Computed values

[r²SCAN, from the optical spectrum] Cu4AlS5 in I-4, No. 82: plasma energy of the free electrons = 2.97 eV
[r²SCAN, from the optical spectrum] YSnSe3 in Imm2, No. 44: plasma energy of the free electrons = 2.27 eV
[r²SCAN, from the optical spectrum] Li3Pt2In3 in P-4m2, No. 115, wavelength: 633, thickness: 10: plasma energy of the free electrons = 6.60 eV
[r²SCAN+rVV10, from the optical spectrum] LiMg3Pd2AgSn3 in P3m1, No. 156: plasma energy of the free electrons = 6.18 eV
[r²SCAN, from the optical spectrum] SrSc4O6 in C2/m, No. 12: plasma energy of the free electrons = 2.65 eV
[r²SCAN, from the optical spectrum] Y2ZrN3 in C2/m, No. 12: plasma energy of the free electrons = 5.17 eV
[r²SCAN, from the optical spectrum] BaSr2BiF4 in P4mm: plasma energy of the free electrons = 3.46 eV
[r²SCAN+rVV10, from the optical spectrum] Ta2NbN4 in I4/mmm, No. 139: plasma energy of the free electrons = 6.69 eV
[r²SCAN, from the optical spectrum] BaInNb2O6 in Fm-3m, No. 225, wavelength: 633, thickness: 10: plasma energy of the free electrons = 3.76 eV
[r²SCAN, from the optical spectrum] Li3MgGe5 in Amm2, No. 38: plasma energy of the free electrons = 6.22 eV
[r²SCAN, from the optical spectrum] tetragonal WSi2 in I4/mmm: plasma energy of the free electrons = 2.72 eV [measured: plasma energy 1.7 eV (in the basal plane, optical)]
[r²SCAN, from the optical spectrum] Li3BC2 in C2/m, No. 12: plasma energy of the free electrons = 5.26 eV
[r²SCAN+rVV10, from the optical spectrum] LaSnS in P4/nmm: plasma energy of the free electrons = 5.11 eV
[r²SCAN, from the optical spectrum] Ca6BiO6 in I4/mmm, No. 139: plasma energy of the free electrons = 4.17 eV
[r²SCAN, from the optical spectrum] YGe4 in Cmmm, No. 65: plasma energy of the free electrons = 5.86 eV
[r²SCAN+rVV10, from the optical spectrum] Rb10Ag3O4 in R-3m, No. 166: plasma energy of the free electrons = 2.43 eV
[r²SCAN+rVV10, from the optical spectrum] hexagonal Ag2O: plasma energy of the free electrons = 4.60 eV
[r²SCAN+rVV10, from the optical spectrum] CsCl-type CaHg in Pm-3m: plasma energy of the free electrons = 6.76 eV
[r²SCAN, from the optical spectrum] Nb3N4 in Pm-3m, No. 221: plasma energy of the free electrons = 7.07 eV
[r²SCAN, from the optical spectrum] CaY2Te3 in Immm, No. 71: plasma energy of the free electrons = 4.41 eV
[r²SCAN, from the optical spectrum] Li2Cu5Zn5 in P3m1, No. 156: plasma energy of the free electrons = 8.07 eV
[r²SCAN+rVV10, from the optical spectrum] Y2BiTe4 in Imma: plasma energy of the free electrons = 4.33 eV
[r²SCAN, from the optical spectrum] Ba2SrC6F5 in P-6m2: plasma energy of the free electrons = 3.34 eV
[r²SCAN, from the optical spectrum] YTa6O12 in Imm2, No. 44: plasma energy of the free electrons = 2.02 eV